Calculated properties

crystal	symmetry	functional	result
Tl3CrBr3Cl2	C2/c	r2SCAN+U+rVV10	density 6.22 g/cm³; energy above competing phases 66 meV/atom
K2Pt3Si2S8	C2/m	r2SCAN+rVV10	density 4.45 g/cm³; energy above competing phases 108 meV/atom; cohesive energy 4.43 eV/atom